Calculated properties

[PBEsol] Li5AgCu4 (Cmmm, No. 65) (remark: doubtful: the cell and its end members may not have kept one structure): mixing energy relative to Ag3Cu2 and Li3Cu2 in the I4/mmm structure = -61.40 meV/atom